A Ti atom (in ITi; bonded to I, and to 2 O and 2 Ru of the surface) of reacted TiI4 (split into ITi (on O and Ru) and 3 × I (on Ru)) on Ru(0001), with a quarter layer of O in hcp hollows (2×2) (coverage 0.99 per nm²) was studied in r²SCAN+rVV10 (remark: other products may be lower), where its bonded Ti–I distance equals 2.64 Å, its shortest Ti–O bond length to the surface equals 1.72 Å, its distance from Ti to the farthest surface O atom bonded to it equals 1.84 Å, its shortest Ti–Ru bond length to the surface equals 2.59 Å, its distance from Ti to the farthest surface Ru atom bonded to it equals 3.03 Å and its height along the surface normal, measured from the adsorbate-free slab's topmost heavy atom equals 1.1 Å.